## uncoated rutile-phase TiO2(110), ordered monolayer of the carboxylic acid C3H6O2 (R-COOH → RCOO* + H*, R = ethyl, H* on a surface anion)
r2SCAN+rVV10 on rev-vdW-DF2 geometries results
remark: not checked against measurements; sensitive to the slab's thickness; a small difference, which magnifies errors; at one density or more, protons moved, so the layer isn't quite the equation's product
differential reaction energy per molecule from 2.61 to 3.49 molecules/nm² (negative = favorable): -1.5 eV

## hydroxylated rutile SnO2(110), with 4.7 terminal OH and 4.7 bridging OH per nm², ordered monolayer of the silanetriol C6H8O3Si (O-H* + R-Si(OH)3 → O-Si(OH)2R* + H2O, R = phenyl)
BEEF-vdW on rev-vdW-DF2 geometries results
remark: not checked against measurements; sensitive to the slab's thickness; the silanes aren't cross-linked; a small difference, which magnifies errors; at one density or more, includes a rearrangement of the surface
differential reaction energy per molecule from 3.11 to 4.66 molecules/nm² (negative = favorable): 1.2 eV